DFT results

gas-phase dissociative electron attachment e⁻ + SiEt(NMe2)3 → SiEt(NMe2)2 + NMe2⁻ by PBE0-D3(BJ)//ωB97X-D3(BJ) (remark: not checked against measurements) => thermochemical threshold energy at 0 K 3.53 eV
gas-phase dissociative ionization e⁻ + HfCp2H2 → HfCp2H⁺ + H + 2 e⁻ by PBE0-D3(BJ)//ωB97X-D3(BJ) (remark: not checked against measurements) => thermochemical threshold energy at 0 K 8.67 eV
the gas-phase dissociative electron attachment e⁻ + Si(OMe) → Si⁻ + OCH3 by CCSD(T)//ωB97X-D3(BJ) (remark: not checked against measurements) => thermochemical threshold energy at 0 K 3.14 eV
dissociation of gas-phase InH3(NH3) on electron capture into neutral H and a loose fragment complex of overall formula InH2(NH3)⁻ by ωB97M-V//ωB97X-D3(BJ) (remark: not checked against measurements) => thermochemical threshold energy at 0 K 2.17 eV
reaction GaCl3(PH3)(g) + e⁻ → GaCl3(g) + PH3⁺(g) + 2e⁻ by CCSD(T)//ωB97X-D3(BJ) (remark: not checked against measurements) => thermochemical threshold energy at 0 K 10.48 eV
the gas-phase dissociative electron attachment e⁻ + InMe(NMe2) → InMe⁻ + NMe2 by CCSD(T)//ωB97X-D3(BJ) (remark: not checked against measurements) => thermochemical threshold energy at 0 K 0.93 eV
dissociative attachment of a free electron to InCl2Br (gas phase, products InClBr⁻ and Cl) by CCSD(T)//ωB97X-D3(BJ) (remark: not checked against measurements) => thermochemical threshold energy at 0 K 0.30 eV
gas-phase DEA channel GeH(CH=CH2) + e⁻ → GeH⁻ + C2H3 by PBE0-D3(BJ)//ωB97X-D3(BJ) (remark: not checked against measurements) => thermochemical threshold energy at 0 K 1.88 eV
the gas-phase dissociative ionization e⁻ + InCl3(NMe3) → InCl3 + NMe3⁺ + 2 e⁻ by PBE0-D3(BJ)//ωB97X-D3(BJ) (remark: not checked against measurements) => thermochemical threshold energy at 0 K 9.08 eV
gas-phase dissociative electron attachment e⁻ + BMeCl2 → BCl2⁻ + CH3 by ωB97M-V//ωB97X-D3(BJ) (remark: not checked against measurements) => thermochemical threshold energy at 0 K 3.19 eV
gas-phase dissociative electron attachment e⁻ + SiCpF3 → SiF3⁻ + Cp by ωB97M-V//ωB97X-D3(BJ) (remark: not checked against measurements) => thermochemical threshold energy at 0 K 0.99 eV
the gas-phase ion-pair formation e⁻ + 1,4-C6H4(NH2)2 → C6H7N2⁺ (SMILES [NH]c1ccc(N)cc1) + H⁻ + e⁻, parent molecule: 1,4-diaminobenzene by ωB97M-V//ωB97X-D3(BJ) (remark: not checked against measurements) => thermochemical threshold energy at 0 K 9.51 eV
gas-phase ion-pair formation e⁻ + MoO2(NEtMe) → MoO(NEtMe)⁺ + O⁻ + e⁻ by B2GP-PLYP-D3(BJ)//ωB97X-D3(BJ) (remark: not checked against measurements) => thermochemical threshold energy at 0 K 12.48 eV
electron-impact ion-pair formation from gas-phase CrOF4 giving CrOF3⁺ and F⁻ by ωB97M-V//ωB97X-D3(BJ) (remark: not checked against measurements) => thermochemical threshold energy at 0 K 9.58 eV
GeH(NH2)2⁺ + NH2⁻ channel in the electron-impact ion-pair dissociation of gas-phase GeH(NH2)3 by B2GP-PLYP-D3(BJ)//ωB97X-D3(BJ) (remark: not checked against measurements) => thermochemical threshold energy at 0 K 9.28 eV
ionizing collision of an electron with a free CoCl2Br molecule producing CoCl2 + Br⁺ + 2e by CCSD(T)//ωB97X-D3(BJ) (remark: not checked against measurements; some of this molecule's thresholds have a large triples correction) => thermochemical threshold energy at 0 K 12.95 eV
the gas-phase dissociative electron attachment e⁻ + TaO2F → TaOF + O⁻ by B2GP-PLYP-D3(BJ)//ωB97X-D3(BJ) (remark: not checked against measurements) => thermochemical threshold energy at 0 K 5.56 eV
gas-phase DEA channel AlH(OH2) + e⁻ → Al(OH2)⁻ (rearranged) + H by B2GP-PLYP-D3(BJ)//ωB97X-D3(BJ) (remark: not checked against measurements; a structure keeps a stray imaginary mode) => thermochemical threshold energy at 0 K 0.25 eV
gas-phase DEA pathway from HfCl3(NC4H8) to the fragment anion NC4H8⁻ and its neutral counterpart HfCl3, ligand: pyrrolidino by ωB97M-V//ωB97X-D3(BJ) (remark: not checked against measurements) => thermochemical threshold energy at 0 K 3.69 eV
dipolar dissociation (DD) channel e + H3PO3 → H⁻ + [HOPHO2]⁺ + e (gas phase, rearranged cation), parent molecule: phosphonic acid by B2GP-PLYP-D3(BJ)//ωB97X-D3(BJ) (remark: not checked against measurements) => thermochemical threshold energy at 0 K 11.41 eV
CHF2CHF⁺ formation from gas-phase CH2FCHF2 (e⁻ + CH2FCHF2 → CHF2CHF⁺ + H + 2e⁻), parent molecule: 1,1,2-trifluoroethane by ωB97M-V//ωB97X-D3(BJ) => thermochemical threshold energy at 0 K 13.44 eV
gas-phase dissociative electron attachment e⁻ + PhCN → C7H4N⁻ (SMILES N#Cc1[c]cccc1) + H, parent molecule: benzonitrile by CCSD(T)//ωB97X-D3(BJ) (remark: not checked against measurements) => thermochemical threshold energy at 0 K 2.92 eV
gas-phase dissociative ionization e⁻ + Zr(NMe2)2 → Zr(NMe2) + NMe2⁺ + 2 e⁻ by B2GP-PLYP-D3(BJ)//ωB97X-D3(BJ) (remark: not checked against measurements; a ground state's spin is unsure; the ion is taken intact, though it has a lower isomer) => thermochemical threshold energy at 0 K 12.67 eV
electron-impact ion-pair formation from gas-phase BH(CO) giving B(CO)⁺ and H⁻ by PBE0-D3(BJ)//ωB97X-D3(BJ) (remark: not checked against measurements) => thermochemical threshold energy at 0 K 12.96 eV
gas-phase dissociative ionization e⁻ + Ru(EtCp)Me → RuMe + EtCp⁺ + 2 e⁻ by r2SCAN-D4//ωB97X-D3(BJ) (remark: not checked against measurements; a ground state's spin is unsure) => thermochemical threshold energy at 0 K 11.56 eV
electron-induced breakup of a free NiPr molecule into structurally rearranged (CH3)2CN⁺, a neutral hydrogen atom and 2 outgoing electrons, parent molecule: isopropylnitrene by CCSD(T)//ωB97X-D3(BJ) (remark: not checked against measurements) => thermochemical threshold energy at 0 K 7.39 eV
gas-phase dissociative ionization e⁻ + furan → C4H3O (SMILES [c]1ccoc1) + H⁺ + 2 e⁻ by CCSD(T)//ωB97X-D3(BJ) => thermochemical threshold energy at 0 K 18.72 eV
gas-phase ion-pair formation e⁻ + c-C4H2F6 → C4H2F5⁺ (SMILES F[C]1CC(F)(F)C1(F)F) + F⁻ + e⁻, parent molecule: 1,1,2,2,3,3-hexafluorocyclobutane by r2SCAN-D4//ωB97X-D3(BJ) (remark: not checked against measurements) => thermochemical threshold energy at 0 K 10.54 eV
gas-phase dissociative ionization e⁻ + Ru(allyl)I → RuI + allyl⁺ + 2 e⁻ by r2SCAN-D4//ωB97X-D3(BJ) (remark: not checked against measurements) => thermochemical threshold energy at 0 K 11.51 eV
the gas-phase dissociative ionization e⁻ + GeH3(NHtBu) → GeH3⁺ + NHtBu + 2 e⁻ by PBE0-D3(BJ)//ωB97X-D3(BJ) (remark: not checked against measurements) => thermochemical threshold energy at 0 K 11.18 eV
gas-phase dissociative ionization e⁻ + HfCl3(dmp) → HfCl2(dmp) + Cl⁺ + 2 e⁻, dmp: 3-dimethylaminopropyl by B2GP-PLYP-D3(BJ)//ωB97X-D3(BJ) (remark: not checked against measurements) => thermochemical threshold energy at 0 K 18.31 eV
the gas-phase dissociative ionization e⁻ + AlOCl → AlCl⁺ + O + 2 e⁻ by r2SCAN-D4//ωB97X-D3(BJ) (remark: not checked against measurements) => thermochemical threshold energy at 0 K 13.52 eV